Relaxed structures from a DFT study of these cases:
- Mg on Ga's site with added H near the interface of amorphous HfO2 on amorphous InGaZnO4
- Mg on Ga's site near the interface of amorphous HfO2 on amorphous InGaZnO4

They can include metastable forms and reference structures, such as a clean host or a free molecule. Learned potentials proposed many of the starting structures, and made any amorphous part.

A periodic cell (Ga19HHf40In20MgO160Zn20), relaxed in r2SCAN:
261
Lattice="11 0 0 0 11 0 0 0 26.3517" pbc="T T T"
O 7.867 1.051 0.056
O 6.053 8.399 0.105
In 1.727 9.319 0.23
O 4.383 5.711 0.43
O 5.181 0.09 0.461
Ga 0.874 4.346 0.713
O 3.442 8.272 0.666
In 9.524 2.174 0.886
O 10.379 5.603 0.885
Zn 5.243 2.029 0.994
O 0.215 7.969 1.118
O 7.627 9.787 1.533
Zn 6.986 7.509 1.593
O 7.185 5.433 1.7
In 4.85 9.574 1.822
O 0.752 10.304 1.845
In 1.888 1.054 1.903
In 9.7 9.575 1.857
O 0.762 2.857 1.984
O 1.851 5.378 1.978
Zn 7.271 0.604 2.077
O 3.665 2.167 2.192
Ga 9.002 5.522 2.239
In 3.65 6.611 2.2
O 8.793 7.469 2.304
O 6.627 2.431 2.355
Ga 0.664 6.781 2.472
O 9.262 0.867 2.643
O 9.231 3.672 2.646
O 5.371 7.758 2.784
O 3.211 10.46 2.825
Zn 2.96 3.788 2.895
Zn 6.202 4.216 2.926
O 1.997 7.836 3.134
O 5.853 10.869 3.413
O 4.512 4.906 3.466
O 10.469 5.943 3.639
Ga 1.628 9.629 3.574
Zn 4.24 0.953 3.71
In 0.114 3.859 3.792
Zn 8.153 2.463 3.852
O 10.341 9.311 3.922
O 1.232 0.64 4.087
O 7.684 6.003 4.54
In 9.135 7.623 4.516
In 10.199 0.398 4.592
O 2.008 4.023 4.584
In 5.816 7.197 4.753
Ga 6.839 10.403 4.867
O 6.774 3.304 5.016
O 3.707 6.864 4.97
O 7.302 8.675 4.994
O 8.174 0.705 5.234
O 10.212 2.653 5.2
O 3.759 1.747 5.391
O 2.088 9.465 5.432
In 3.66 4.842 5.548
Ga 7.284 4.827 5.909
In 2.033 0.647 6.081
Zn 5.442 2.192 6.074
Ga 3.026 8.054 6.145
O 5.657 5.626 6.327
O 5.991 0.113 6.364
O 9.934 7.543 6.464
O 10.971 10.758 6.488
O 4.768 8.515 6.771
Zn 0.406 8.82 6.764
Ga 10.647 3.082 6.948
Ga 7.755 1.012 7.1
O 0.102 4.798 7.405
O 8.372 4.896 7.395
O 1.833 7.461 7.394
Ga 4.88 10.195 7.516
O 1.02 1.944 7.603
O 3.309 4.522 7.57
Ga 9.78 6.12 7.571
O 6.494 2.302 7.698
Zn 5.557 6.983 7.737
O 3.139 10.765 7.714
O 9.216 2.174 7.76
Zn 1.761 5.635 8.091
O 8.458 10.607 8.078
In 10.412 0.416 8.427
O 7.223 7.28 8.653
O 0.609 9.575 8.836
In 7.836 3.485 8.982
O 5.73 10.519 9.107
Zn 2.066 2.248 9.152
Ga 4.272 4.521 9.219
O 4.552 6.43 9.298
O 10.279 6.728 9.303
In 7.584 9.188 9.264
Ga 2.39 9.996 9.257
Zn 5.569 1.493 9.443
O 3.965 2.671 9.52
O 6.112 4.442 9.954
O 3.621 8.88 9.973
O 2.373 5.448 10.071
Ga 10.913 8.372 10.07
O 7.324 1.869 10.242
O 2.286 0.46 10.333
O 10.21 0.928 10.41
O 9.264 3.937 10.445
In 6.375 6.56 10.534
Ga 3.153 7.159 10.505
O 9.301 9.086 10.617
Ga 9.71 5.685 10.729
O 1.402 2.766 10.935
Mg 5.022 9.945 10.908
O 1.377 7.912 11.093
O 6.586 8.704 11.099
In 8.449 0.551 11.356
Zn 0.743 0.612 11.587
O 5.261 1.077 11.615
In 3.392 1.925 11.601
Ga 1.703 4.452 11.594
O 8.226 6.342 11.577
Zn 6.419 2.822 11.865
O 0.036 5.256 11.916
O 4.542 6.861 11.949
O 3.493 4.019 12.077
In 9.809 3.203 12.379
In 8.514 8.377 12.515
O 0.33 9.973 12.59
O 7.963 2.076 12.898
Ga 4.495 5.266 12.871
O 4.511 9.852 12.88
H 4.985 10.71 12.913
Ga 1.001 8.307 12.962
O 8.119 10.445 13.046
O 6.142 4.397 13.092
O 10.773 1.568 13.185
O 2.61 1.004 13.319
O 10.354 7.476 13.367
Zn 5.49 8.212 13.373
O 1.994 6.708 13.47
O 1.216 3.927 13.577
Zn 7.734 5.664 13.601
O 7.16 7.492 13.777
O 9.399 4.553 13.949
Zn 10.268 10.709 13.952
Hf 0.212 5.699 14.111
Zn 3.108 10.33 14.233
Hf 1.408 2.149 14.449
Hf 7.458 0.934 14.642
O 4.258 5.51 14.705
O 1.845 8.862 14.733
O 5.667 2.225 15.055
O 4.667 8.225 15.196
Hf 2.972 7.103 15.273
Hf 5.652 4.204 15.376
O 9.001 10.862 15.419
O 0.692 0.309 15.538
O 7.338 5.142 15.601
O 8.447 2.331 15.731
O 6.101 10.807 15.708
O 2.885 2.603 15.832
O 1.635 5.617 15.835
O 0.095 2.8 15.919
O 10.182 5.997 15.889
O 3.387 10.694 16.121
Hf 9.167 4.257 16.172
Hf 4.524 1.26 16.522
Hf 10.028 1.158 16.592
Hf 5.765 9.023 16.716
Hf 1.259 9.713 16.746
O 7.461 8.072 16.913
O 2.358 7.845 17.125
O 10.761 8.242 17.128
O 5.383 4.258 17.319
Hf 0.566 6.39 17.435
Hf 1.759 3.35 17.461
O 10.863 4.326 17.646
O 5.02 7.375 17.835
O 10.467 10.59 17.841
O 8.28 4.633 17.933
O 5.839 1.452 18.034
Hf 6.708 6.104 18.135
Hf 8.998 8.756 18.131
O 9.321 1.986 18.306
O 3.46 2.279 18.26
O 2.215 10.239 18.367
O 2.091 5.139 18.548
O 5.098 9.886 18.512
O 1.017 1.949 18.608
O 7.954 10.417 18.578
Hf 3.521 8.487 19.004
Hf 5.204 3.207 19.145
O 8.08 7.184 19.179
Hf 9.8 3.796 19.3
O 10.565 6.112 19.311
Hf 9.634 0.433 19.649
Hf 6.287 0.229 19.745
Hf 2.539 0.837 19.673
O 5.808 5.298 19.681
O 1.644 7.764 19.686
O 9.951 8.89 19.974
O 6.829 2.503 20.156
O 4.542 1.262 20.363
Hf 1.368 5.76 20.369
O 8.601 4.792 20.528
O 0.481 0.167 20.607
O 4.251 7.584 20.639
O 2.984 9.92 20.61
O 0.411 4.021 20.704
O 9.656 2.219 20.772
O 4.151 3.821 20.782
O 8.083 0.174 20.937
Hf 9.241 6.705 20.897
Hf 0.768 9.116 21.034
O 2.25 1.989 21.369
O 5.966 9.908 21.437
Hf 4.662 5.712 21.583
Hf 7.531 3.527 21.732
O 0.146 7.013 21.747
Hf 0.36 2.236 21.869
O 7.882 7.824 21.853
O 2.536 5.923 21.979
Hf 4.164 9.217 22.246
Hf 4.111 2.325 22.311
O 6.503 5.194 22.271
Hf 7.882 9.773 22.399
O 2.061 8.68 22.593
O 10.056 9.544 22.564
O 4.016 0.216 22.832
O 6.145 2.413 22.866
O 8.949 5.639 22.857
O 5.075 7.377 23.08
O 4.14 4.282 23.204
O 8.692 2.896 23.272
O 0.595 0.811 23.445
Hf 1.521 6.954 23.447
O 0.39 3.396 23.512
Hf 7.241 6.713 23.551
O 8.503 0.106 24.015
O 7.243 8.751 24.117
O 3.247 2.112 24.283
Hf 9.675 4.424 24.351
Hf 10.388 10.413 24.37
O 3.948 9.26 24.503
O 6.11 0.3 24.557
Hf 7.288 1.996 24.584
O 0.087 6.019 24.6
O 2.947 6.336 24.697
Hf 4.112 0.237 24.861
O 5.887 5.829 24.877
O 0.603 8.626 24.882
Hf 1.189 2.061 24.996
Hf 3.997 4.347 25.17
O 8.482 6.339 25.261
Hf 4.578 7.416 25.311
O 8.23 3.602 25.63
O 5.562 3.055 25.715
Hf 7.263 10.023 25.787
O 10.78 0.807 25.914
O 10.74 3.346 25.922
Hf 10.148 7.272 25.87
O 9.293 9.248 25.907
O 2.256 3.687 26.001
O 2.372 0.388 26.106
Zn 6.852 4.843 26.25

A periodic cell (Ga19HHf40In20MgO160Zn20, charge +1, net moment 1 μB), relaxed in r2SCAN:
261
Lattice="11 0 0 0 11 0 0 0 26.3517" pbc="T T T"
O 7.869 1.026 0.076
O 6.068 8.393 0.111
In 1.733 9.31 0.228
O 4.403 5.704 0.428
O 5.194 0.086 0.465
Ga 0.894 4.342 0.716
O 3.449 8.261 0.66
In 9.531 2.18 0.872
O 10.396 5.603 0.89
Zn 5.226 2.034 0.978
O 0.216 7.965 1.12
O 7.624 9.786 1.549
Zn 6.981 7.486 1.593
O 7.192 5.42 1.693
In 4.846 9.559 1.809
In 9.71 9.56 1.847
O 0.756 10.297 1.849
In 1.887 1.048 1.89
Zn 7.254 0.603 2.044
O 0.769 2.852 1.991
O 1.858 5.368 1.993
O 3.663 2.161 2.187
Ga 9.012 5.517 2.229
In 3.655 6.594 2.192
O 6.629 2.422 2.338
O 8.783 7.463 2.298
Ga 0.667 6.775 2.473
O 9.24 0.874 2.643
O 9.239 3.67 2.638
O 5.368 7.748 2.784
O 3.217 10.449 2.825
Zn 2.958 3.775 2.912
Zn 6.204 4.212 2.914
O 2.003 7.83 3.13
O 5.869 10.879 3.396
O 4.518 4.883 3.477
O 10.463 5.943 3.638
Ga 1.636 9.62 3.571
Zn 4.235 0.942 3.692
Zn 8.169 2.45 3.826
In 0.111 3.853 3.793
O 10.32 9.299 3.917
O 1.232 0.624 4.087
O 7.669 5.995 4.54
In 9.121 7.612 4.52
In 10.196 0.38 4.578
O 1.999 4.003 4.601
In 5.794 7.179 4.756
Ga 6.828 10.383 4.862
O 6.797 3.289 4.997
O 3.688 6.826 4.972
O 7.284 8.656 4.992
O 8.169 0.681 5.228
O 10.21 2.64 5.204
O 3.756 1.739 5.373
O 2.07 9.443 5.437
In 3.65 4.812 5.572
Ga 7.275 4.817 5.902
Zn 5.463 2.171 5.985
In 2.027 0.635 6.075
Ga 3.001 8.02 6.138
O 5.643 5.595 6.335
O 5.98 0.091 6.368
O 9.915 7.522 6.473
O 10.949 10.742 6.48
O 4.749 8.489 6.749
Zn 0.39 8.799 6.755
Ga 10.653 3.061 6.949
Ga 7.758 0.992 7.068
O 8.331 4.908 7.416
O 1.803 7.418 7.379
O 0.07 4.772 7.453
Ga 4.855 10.152 7.516
O 1.016 1.923 7.611
O 6.494 2.307 7.647
O 3.281 4.462 7.599
Ga 9.761 6.112 7.594
Zn 5.554 6.971 7.733
O 3.127 10.774 7.706
O 9.198 2.181 7.774
Zn 1.748 5.606 8.093
O 8.423 10.631 8.113
In 10.402 0.381 8.414
O 7.18 7.34 8.688
O 0.587 9.55 8.832
In 7.815 3.456 8.94
O 5.661 10.523 9.13
Zn 5.499 1.485 9.205
Zn 2.052 2.223 9.175
Ga 2.369 9.986 9.244
Ga 4.209 4.531 9.272
O 4.543 6.397 9.274
O 10.216 6.688 9.346
In 7.523 9.247 9.326
O 3.985 2.658 9.586
O 3.609 8.826 9.853
O 6.141 4.466 10.025
O 2.392 5.409 10.102
Ga 10.884 8.35 10.076
O 2.299 0.447 10.337
O 7.1 1.874 10.307
O 10.225 0.98 10.368
Ga 3.132 7.158 10.512
In 6.338 6.617 10.552
O 9.281 9.101 10.602
O 8.948 3.957 10.66
Ga 9.6 5.696 10.793
O 1.418 2.764 10.949
Mg 4.88 9.873 11.014
O 1.364 7.9 11.08
O 6.53 8.73 11.163
In 8.489 0.713 11.359
H 5.922 1.237 11.402
Zn 0.746 0.616 11.586
In 3.416 1.926 11.63
Ga 1.692 4.444 11.639
Zn 6.902 3.49 11.705
O 8.169 6.432 11.652
O 5.146 0.763 11.75
O 10.979 5.219 11.9
O 4.54 6.798 11.893
O 3.482 3.991 12.163
In 9.895 3.283 12.539
In 8.513 8.474 12.516
O 0.293 9.972 12.565
O 4.073 9.412 12.762
O 7.946 2.214 12.863
Ga 4.472 5.28 12.91
Ga 1.041 8.339 12.959
O 8.099 10.554 12.993
O 10.751 1.542 13.173
O 6.2 4.594 13.171
O 2.595 1.027 13.311
Zn 5.449 8.301 13.335
O 1.991 6.698 13.447
O 10.355 7.508 13.359
O 1.1 3.913 13.592
Zn 7.734 5.875 13.785
O 7.136 7.698 13.851
Zn 10.239 10.705 13.943
O 9.347 4.662 14.019
Hf 0.198 5.767 14.15
Zn 3.24 10.335 14.16
Hf 1.391 2.117 14.485
Hf 7.394 0.995 14.593
O 4.239 5.521 14.738
O 1.803 8.854 14.757
O 5.631 2.277 15.041
O 4.716 8.231 15.221
Hf 2.975 7.153 15.261
Hf 5.668 4.252 15.398
O 8.928 10.895 15.377
O 0.638 0.33 15.515
O 8.388 2.38 15.705
O 7.321 5.261 15.739
O 6.069 10.848 15.69
O 2.843 2.623 15.839
O 1.628 5.68 15.823
O 0.031 2.802 15.917
O 10.183 6.039 15.938
O 3.329 10.75 16.048
Hf 9.192 4.274 16.212
Hf 4.516 1.278 16.506
Hf 9.958 1.158 16.567
Hf 5.841 9.039 16.714
Hf 1.289 9.75 16.713
O 7.526 8.079 16.902
O 2.409 7.87 17.131
O 10.806 8.272 17.143
O 5.352 4.24 17.319
Hf 1.764 3.359 17.49
Hf 0.605 6.426 17.46
O 10.89 4.346 17.646
O 5.078 7.393 17.816
O 10.474 10.616 17.821
O 5.84 1.454 18.021
O 8.31 4.607 17.977
Hf 6.763 6.097 18.106
Hf 9.039 8.764 18.135
O 9.326 1.998 18.299
O 3.461 2.271 18.255
O 2.253 10.271 18.342
O 5.122 9.894 18.49
O 2.12 5.146 18.552
O 7.971 10.421 18.561
O 1.018 1.999 18.677
Hf 3.546 8.501 18.982
Hf 5.215 3.205 19.14
O 8.117 7.176 19.17
Hf 9.842 3.792 19.312
O 10.592 6.112 19.323
Hf 9.662 0.44 19.64
Hf 6.309 0.239 19.733
Hf 2.555 0.842 19.675
O 5.843 5.285 19.658
O 1.661 7.766 19.667
O 9.976 8.904 19.978
O 6.84 2.485 20.149
O 4.554 1.262 20.36
Hf 1.397 5.764 20.378
O 0.504 0.164 20.607
O 8.643 4.782 20.551
O 4.276 7.582 20.616
O 2.998 9.913 20.598
O 0.441 4.03 20.73
O 9.68 2.217 20.772
O 4.165 3.824 20.776
O 8.108 0.17 20.926
Hf 9.264 6.703 20.901
Hf 0.799 9.114 21.026
O 2.272 1.986 21.385
O 5.983 9.914 21.426
Hf 4.69 5.713 21.563
Hf 7.543 3.517 21.717
O 0.173 7.021 21.747
O 7.893 7.825 21.842
Hf 0.383 2.234 21.87
O 2.567 5.936 21.983
Hf 4.185 9.214 22.233
Hf 4.126 2.326 22.308
O 6.527 5.189 22.262
Hf 7.9 9.773 22.387
O 2.082 8.686 22.594
O 10.061 9.547 22.572
O 4.029 0.21 22.828
O 6.164 2.404 22.868
O 8.977 5.663 22.869
O 5.093 7.372 23.069
O 4.161 4.278 23.197
O 8.7 2.907 23.269
Hf 1.539 6.959 23.446
O 0.607 0.808 23.451
O 0.404 3.392 23.517
Hf 7.259 6.71 23.542
O 8.509 0.112 24.023
O 7.26 8.747 24.113
O 3.263 2.111 24.285
Hf 9.695 4.42 24.348
Hf 10.399 10.415 24.369
O 3.971 9.252 24.5
O 6.118 0.294 24.559
Hf 7.297 1.99 24.573
O 0.106 6.018 24.603
O 2.964 6.33 24.699
Hf 4.12 0.229 24.852
O 5.903 5.825 24.87
O 0.609 8.628 24.882
Hf 1.204 2.064 24.996
Hf 4.011 4.342 25.162
O 8.49 6.321 25.273
Hf 4.591 7.407 25.299
O 8.258 3.572 25.644
O 5.582 3.054 25.709
Hf 7.267 10.013 25.773
O 10.787 0.816 25.922
O 10.762 3.354 25.922
Hf 10.157 7.264 25.866
O 9.297 9.248 25.92
O 2.277 3.68 26.009
O 2.381 0.376 26.105
Zn 6.876 4.833 26.233

A periodic cell (Ga19HHf40In20MgO160Zn20, charge +2), relaxed in r2SCAN:
261
Lattice="11 0 0 0 11 0 0 0 26.3517" pbc="T T T"
O 7.864 1.018 0.087
O 6.071 8.389 0.11
In 1.734 9.306 0.23
O 4.416 5.706 0.426
O 5.194 0.088 0.46
Ga 0.895 4.345 0.714
O 3.453 8.256 0.658
In 9.529 2.184 0.879
O 10.392 5.599 0.884
Zn 5.226 2.04 0.98
O 0.216 7.965 1.118
Zn 6.993 7.508 1.603
O 7.614 9.783 1.557
O 7.193 5.423 1.701
In 4.842 9.562 1.808
In 9.715 9.569 1.847
O 0.762 10.297 1.847
In 1.887 1.051 1.893
Zn 7.252 0.604 2.041
O 0.775 2.86 1.992
O 1.87 5.378 1.977
O 3.666 2.161 2.183
Ga 9.017 5.514 2.231
In 3.664 6.597 2.214
O 6.647 2.423 2.327
O 8.789 7.465 2.291
Ga 0.675 6.777 2.471
O 9.24 0.857 2.636
O 9.24 3.664 2.642
O 5.377 7.756 2.786
O 3.221 10.452 2.828
Zn 2.958 3.775 2.907
Zn 6.221 4.209 2.942
O 2.008 7.836 3.124
O 5.877 10.894 3.387
O 4.521 4.877 3.468
O 10.466 5.943 3.63
Ga 1.637 9.623 3.574
Zn 4.233 0.946 3.695
In 0.114 3.853 3.799
Zn 8.185 2.45 3.851
O 10.325 9.296 3.912
O 1.231 0.626 4.086
O 7.672 6.002 4.54
In 9.127 7.614 4.524
In 10.197 0.374 4.583
O 2.003 4.014 4.594
In 5.8 7.197 4.768
Ga 6.83 10.393 4.861
O 6.787 3.305 4.985
O 3.692 6.829 4.953
O 7.294 8.669 4.981
O 8.168 0.694 5.226
O 10.203 2.64 5.203
O 3.754 1.743 5.372
O 2.072 9.445 5.434
In 3.654 4.817 5.569
Ga 7.274 4.827 5.905
Zn 5.458 2.177 5.991
In 2.028 0.634 6.078
Ga 3.002 8.018 6.127
O 5.643 5.607 6.333
O 5.978 0.092 6.367
O 9.917 7.519 6.474
O 10.947 10.737 6.48
O 4.753 8.487 6.737
Zn 0.392 8.794 6.761
Ga 10.652 3.057 6.951
Ga 7.755 0.992 7.073
O 8.326 4.912 7.421
O 1.807 7.413 7.369
O 0.07 4.769 7.452
Ga 4.855 10.148 7.514
O 1.015 1.918 7.611
O 6.492 2.31 7.644
O 3.286 4.459 7.594
Ga 9.765 6.109 7.596
Zn 5.545 6.973 7.742
O 3.127 10.769 7.706
O 9.195 2.18 7.775
Zn 1.75 5.602 8.088
O 8.416 10.628 8.116
In 10.398 0.376 8.415
O 7.164 7.353 8.706
O 0.582 9.545 8.832
In 7.815 3.455 8.942
O 5.655 10.518 9.134
Zn 5.499 1.484 9.204
Zn 2.051 2.212 9.176
Ga 2.364 9.978 9.242
Ga 4.206 4.524 9.271
O 4.54 6.389 9.278
O 10.208 6.688 9.348
In 7.51 9.256 9.345
O 3.983 2.652 9.585
O 3.605 8.816 9.847
O 6.14 4.46 10.029
O 2.388 5.403 10.1
Ga 10.875 8.349 10.078
O 2.305 0.436 10.341
O 7.1 1.868 10.307
O 10.224 0.979 10.368
Ga 3.127 7.151 10.513
In 6.333 6.606 10.559
O 9.271 9.103 10.608
O 8.942 3.958 10.666
Ga 9.597 5.696 10.797
O 1.419 2.753 10.953
Mg 4.854 9.879 11.016
O 1.358 7.897 11.079
O 6.505 8.726 11.198
In 8.49 0.71 11.36
H 5.921 1.23 11.402
Zn 0.745 0.616 11.583
In 3.419 1.922 11.63
Ga 1.689 4.438 11.634
Zn 6.901 3.485 11.706
O 8.168 6.436 11.66
O 5.149 0.759 11.762
O 10.977 5.215 11.901
O 4.54 6.786 11.894
O 3.48 3.984 12.163
In 9.893 3.283 12.54
In 8.526 8.473 12.528
O 0.294 9.973 12.566
O 4.04 9.385 12.754
O 7.946 2.212 12.866
Ga 4.469 5.271 12.912
Ga 1.047 8.341 12.955
O 8.109 10.553 13
O 10.752 1.543 13.177
O 6.203 4.592 13.176
O 2.603 1.024 13.319
Zn 5.452 8.304 13.296
O 1.992 6.7 13.448
O 10.359 7.509 13.361
O 1.102 3.913 13.593
Zn 7.733 5.874 13.78
O 7.13 7.7 13.856
Zn 10.235 10.706 13.943
O 9.347 4.663 14.023
Hf 0.202 5.767 14.149
Zn 3.242 10.33 14.149
Hf 1.39 2.117 14.48
Hf 7.398 1.001 14.594
O 4.238 5.516 14.74
O 1.804 8.856 14.759
O 5.634 2.28 15.043
O 4.731 8.227 15.199
Hf 2.981 7.153 15.255
Hf 5.674 4.255 15.397
O 8.926 10.898 15.385
O 0.637 0.33 15.517
O 8.393 2.385 15.708
O 7.323 5.271 15.747
O 6.063 10.852 15.689
O 2.845 2.62 15.838
O 1.634 5.681 15.824
O 0.04 2.804 15.924
O 10.188 6.043 15.939
O 3.327 10.744 16.038
Hf 9.195 4.28 16.211
Hf 4.508 1.28 16.493
Hf 9.961 1.159 16.57
Hf 5.844 9.039 16.699
Hf 1.291 9.75 16.705
O 7.527 8.08 16.9
O 2.413 7.873 17.128
O 10.81 8.276 17.142
O 5.359 4.242 17.321
Hf 1.766 3.365 17.484
Hf 0.611 6.431 17.456
O 10.891 4.349 17.646
O 5.072 7.395 17.797
O 10.475 10.619 17.828
O 5.827 1.444 18.022
O 8.312 4.611 17.98
Hf 6.775 6.097 18.095
Hf 9.044 8.768 18.135
O 9.331 2.003 18.303
O 3.463 2.273 18.252
O 2.27 10.277 18.332
O 5.133 9.881 18.492
O 2.123 5.149 18.551
O 7.973 10.425 18.565
O 1.023 2.005 18.678
Hf 3.542 8.502 18.975
Hf 5.215 3.208 19.136
O 8.119 7.178 19.165
Hf 9.845 3.798 19.315
O 10.594 6.108 19.321
Hf 9.658 0.447 19.642
Hf 6.31 0.231 19.736
Hf 2.55 0.846 19.672
O 5.844 5.292 19.656
O 1.66 7.769 19.664
O 9.974 8.89 19.982
O 6.839 2.483 20.145
O 4.552 1.257 20.359
Hf 1.399 5.762 20.376
O 0.499 0.164 20.605
O 8.644 4.787 20.556
O 4.279 7.586 20.613
O 2.99 9.913 20.597
O 0.444 4.03 20.731
O 9.671 2.224 20.78
O 4.164 3.824 20.768
O 8.105 0.171 20.93
Hf 9.267 6.711 20.896
Hf 0.799 9.114 21.025
O 2.271 1.984 21.387
O 5.979 9.913 21.428
Hf 4.693 5.712 21.553
Hf 7.551 3.506 21.712
O 0.176 7.021 21.747
O 7.888 7.824 21.843
Hf 0.381 2.236 21.872
O 2.571 5.939 21.981
Hf 4.181 9.21 22.227
Hf 4.126 2.323 22.3
O 6.528 5.181 22.266
Hf 7.905 9.774 22.391
O 2.081 8.684 22.596
O 10.053 9.549 22.576
O 4.03 0.21 22.823
O 6.165 2.402 22.869
O 8.979 5.668 22.87
O 5.093 7.362 23.069
O 4.16 4.276 23.186
O 8.697 2.908 23.276
Hf 1.536 6.956 23.444
O 0.606 0.807 23.453
O 0.402 3.392 23.519
Hf 7.262 6.71 23.535
O 8.504 0.11 24.033
O 7.255 8.745 24.112
O 3.268 2.113 24.283
Hf 9.694 4.418 24.355
Hf 10.4 10.415 24.375
O 3.971 9.251 24.494
O 6.114 0.297 24.561
Hf 7.29 1.996 24.575
O 0.102 6.019 24.603
O 2.964 6.324 24.703
Hf 4.114 0.229 24.851
O 5.889 5.817 24.868
O 0.605 8.629 24.884
Hf 1.2 2.062 24.999
Hf 4.007 4.333 25.145
O 8.48 6.319 25.271
Hf 4.585 7.413 25.296
O 5.583 3.058 25.709
O 8.252 3.574 25.652
Hf 7.265 10.011 25.768
O 10.781 0.817 25.925
O 10.76 3.353 25.924
Hf 10.153 7.263 25.869
O 9.292 9.248 25.928
O 2.277 3.68 26.004
O 2.379 0.375 26.101
Zn 6.868 4.839 26.244
